{"formula": "hexagonal PbCdEu", "sg": "P63mc", "xc": "r²SCAN", "colour CIELAB (L*)": 83, "colour CIELAB (a*)": -3, "colour CIELAB (b*)": 2, "colour CIELAB (C*)": 4}
{"formula": "Ca2IrCu3Ga4", "sg": "P-4m2", "xc": "r²SCAN", "colour CIELAB (L*)": 86, "colour CIELAB (a*)": 2, "colour CIELAB (b*)": 8, "colour CIELAB (C*)": 8}